Computed values

At the r2SCAN+D3(BJ)-ATM level, NOClF4 (I4cm, no. 108) (4.5 GPa) shows a computed band-gap energy of 2.61 eV.

At the HSE06 level, Ru4NbY3 (P4/mmm, no. 123) shows a computed band-gap energy of 0.00 eV.

According to HSE06, Ti3VSi2Ge2 (Pm, no. 6) (in the ZrTi3Si2Ge2 lattice) has a computed band-gap energy of 0.00 eV.

According to r2SCAN+rVV10, SnNiNb (F-43m, no. 216) has a computed band-gap energy of 0.00 eV.